DFT results

optB88-vdW//rev-vdW-DF2 run on the reaction H2* → 2 H* on Rh(211) precovered with 2.2 acac per nm², 1.78 nm² cell, acac: acetylacetonate (remark: not checked against measurements; it may split as it lands) finished: reaction energy for separately adsorbed reactants and products = -0.58 eV
rev-vdW-DF2 run on fragmentation of surface-bound Al(CH3)3 into Al(CH3)2 and CH3 adsorbates on Al-terminated RuAl(100) after preadsorption of 22.3 × 10¹⁴ Ru atoms/cm², 1.07 nm² cell (remark: this method puts whole depositions too far uphill; the program warned about an electronic state; an adsorbed state may be short-lived; it may split as it lands; the surface itself rearranges; the layer rearranges into a lower form than its reference; the layer has a lower arrangement that the search missed; the layer is metastable) finished: reaction energy for separately adsorbed reactants and products = -0.58 eV
rev-vdW-DF2 run on reaction ZrCp2Cl2* + Al(N(CH3)2)2* → ZrCp2Cl* + Al(N(CH3)2)2Cl* on Al-terminated D023-ZrAl3(110) (remark: this method puts whole depositions too far uphill) finished: reaction energy for separately adsorbed reactants and products = -0.62 eV
RPBE//rev-vdW-DF2 run on reaction CH2C* → CH2* + C* on Al/Cu-terminated η2-CuAl(001) (axes b < c < a) (remark: not checked against measurements) finished: reaction energy for separately adsorbed reactants and products = 0.38 eV
optB88-vdW//rev-vdW-DF2 run on reaction tmm* → CH2C(CH)CH2* + H* on Al-terminated NiAl(100), tmm: trimethylenemethane (remark: not checked against measurements) finished: reaction energy for separately adsorbed reactants and products = -0.20 eV
optB88-vdW//rev-vdW-DF2 run on MoSi2(110) surface step CH3NH(a) → CH3N(a) + H(a) (tetragonal phase, Mo/Si-terminated) (remark: not checked against measurements) finished: reaction energy for separately adsorbed reactants and products = -0.41 eV
rev-vdW-DF2 run on the reaction AlCl2* + CuI* → AlCl2I* + Cu* on Al/Cu-terminated θ-CuAl2(101) (remark: this method puts whole depositions too far uphill) finished: reaction energy for separately adsorbed reactants and products = 0.03 eV
rev-vdW-DF2 run on H2O* → OH* + H* on Ru(10-15) with 2.4 nm⁻² of preadsorbed N,N'-dimethylacetamidinate, 1.69 nm² cell, Me-amd: N,N'-dimethylacetamidinate (remark: not checked against measurements) finished: reaction energy for separately adsorbed reactants and products = -0.69 eV
RPBE//r2SCAN+rVV10 run on Mo(110)–O(2×1), 0.5 ML, 3-fold hollow, etch step *Mo + *OH + HBr(g) → *Mo-Br + H2O(g) (HBr turning OH into H2O; once the site has reacted with 1 HBr), 1.12 nm² cell (remark: not checked against measurements; other bonds change too) finished: reaction energy from the separated reactants to the separated products, at the best site found = -0.88 eV
optB88-vdW//rev-vdW-DF2 run on bond scission of adsorbed (CH3)2NNH2 that gives CH3N(CH2)NH2* and H* on nickel (111) (remark: not checked against measurements) finished: reaction energy for separately adsorbed reactants and products = -0.01 eV
rev-vdW-DF2 run on the reaction cyclo[CCCH2CH2CCCH2CH2]* → cyclo[CCCH2CH2CCCH2CH]* + H* on Ir(100) (remark: not checked against measurements) finished: reaction energy for separately adsorbed reactants and products = -0.18 eV
HSE06-D3(BJ)//r2SCAN+rVV10 run on pristine AlN(10-10), etch step *NH2 + *NH → *N + NH3(g) (NH3 forming from NH2 and a neighbouring NH; once the site has reacted with 3 HBr), 0.93 nm² cell (remark: not checked against measurements; other bonds change too; the initial surface may have a lower form) finished: reaction energy (to the separated products, at the best site found) = 3.89 eV
r2SCAN+rVV10 run on Si0.5Ge0.5(100)-(2×1) with its dimer atoms each bearing one F, etch step H(g) → H (on its neighbour Si), with the surface's Ge-Si parted (the first reaction of H• near the Ge-Si back bond of (*Si)2GeF2; once the site has reacted with 1 F2), near the site: one Si atom starts bonded to Si at 2.35, Ge at 2.39, Ge at 2.39, Ge at 2.40 Å, 1.22 nm² cell (remark: not checked against measurements; one random arrangement of the alloy) finished: reaction energy from the separated reactants to the product = -1.05 eV
PBE0-D3(BJ) on r2SCAN+rVV10 geometries run on amorphous phase of La2Si2O7, reaction La-O + H2 → La-H + H-O of one molecule with one La-O bond, at one 2.64 Å bond picked as typical, with the attacked La bonded to 8 O, and the leaving O to 1 Si and 3 La at angles of 94°, 98° and 113° to the bond (remark: the same calculation in r2SCAN+rVV10 missed its lab check on reaction energies; a learned potential made the glass; other bonds change too; the search is unsure in glasses with a metal; the attacked bond doesn't fully break) finished: ΔrE relative to the infinitely separated molecule and glass, negative if exoergic = 1.28 eV
r2SCAN+rVV10//rev-vdW-DF2 run on the reaction cyclo[CH2CH2CHCHCH]* → CpH* + H* on Al-terminated Ni2Al3(10-11) (remark: not checked against measurements) finished: reaction energy for separately adsorbed reactants and products = -0.05 eV
rev-vdW-DF2//r2SCAN+rVV10 run on bare rutile GeO2(110), etch step *GeF + HF(g) → *GeF-F + H (on 1 O) (HF splitting its H-F bond; once the site has reacted with 1 HF), 1.07 nm² cell (remark: not checked against measurements; other bonds change too; sensitive to the slab's thickness) finished: reaction energy from separated reactants to product = 0.05 eV
ωB97M-V//r2SCAN+rVV10 run on fluorinated α-Al2O3(0001) with 15.3 F/nm², ligand transfer F* + Al(C2H5)3 → C2H5* + AlF(C2H5)2, which hands C2H5 to a top Al atom (originally bonded to 3 O and 3 F), 1.37 nm² cell (remark: not checked against measurements; a surface atom is also pulled from its site; the product has a lower form) finished: energy change of reaction, separated reactants to products after desorption = 2.03 eV, E_des of the gaseous product = 1.89 eV
rev-vdW-DF2//r2SCAN+rVV10 run on Ge(111) terminated with one H per outermost Ge atom, etch step (*Ge)SiCl3 + H(g) → *Ge• + SiHCl3(g) (H• breaking the last Si-Ge back bond, from the Si side), 1.25 nm² cell (remark: not checked against measurements) finished: energy change of reaction, separated reactants to products after desorption = -1.18 eV, energy of the adsorbed products relative to the separated reactants, before desorption = -1.46 eV, E_des of the gaseous product = 0.28 eV
optB88-vdW//rev-vdW-DF2 run on decomposition of chemisorbed or physisorbed TiCl4 to surface-bound TiCl3 and Cl on Si/Ti-terminated Ti5Si3(0001) (remark: this method puts whole depositions too far uphill; the program warned about an electronic state) finished: reaction energy for separately adsorbed reactants and products = -2.17 eV
RPBE//rev-vdW-DF2 run on splitting of surface-bound SiH3CH3 into surface-bound CH3 and SiH3 on the Si-terminated (210) face of HfSi (b shortest, a longest) (remark: not checked against measurements) finished: reaction energy for separately adsorbed reactants and products = 0.77 eV
optB88-vdW//rev-vdW-DF2 run on the reaction Mo(C6H6)* → Mo(cyclo[CCHCHCHCHCH])* + H* on Si-terminated Mo5Si3(110) (remark: this method puts whole depositions too far uphill) finished: reaction energy for separately adsorbed reactants and products = 0.75 eV
optB88-vdW//rev-vdW-DF2 run on fragmentation of Si(CH3)3(OC(CH3)(CHC(CH3)(O))) adsorbed on Pt(111) into the surface species Si(CH3)3 and 2,4-pentanedionate, acac: acetylacetonate (remark: not checked against measurements) finished: reaction energy for separately adsorbed reactants and products = 0.10 eV
r2SCAN+rVV10 run on amorphous phase of As2Se3, reaction As-Se + HCl → As-Cl + H-Se of one molecule with one As-Se bond, at one 2.43 Å bond picked for a low transition state and for a low product, with the attacked As bonded to 3 Se, and the leaving Se to 2 As at an angle of 88° to the bond (remark: this method missed its lab check on reaction energies; a learned potential made the glass) finished: ΔrE relative to the infinitely separated molecule and glass, negative if exoergic = -0.27 eV
PBE0-D3(BJ) on r2SCAN+rVV10 geometries run on H12Si108 model of a-Si:H with 10% H, reaction Si-H + HBr → Si-Br + H2 of one molecule with one Si-H bond, at one 1.49 Å bond picked for a low transition state, with the attacked Si bonded to H at 1.49, Si at 2.32, Si at 2.32 and Si at 2.35 Å, and the leaving H to 1 Si (remark: the same calculation in r2SCAN+rVV10 missed its lab check on reaction energies; a learned potential made the glass; some cells of the glass have a lower form) finished: energy of reaction (referenced to the free gas and pristine glass, with the byproduct desorbed to the gas phase, negative when favorable) = -0.55 eV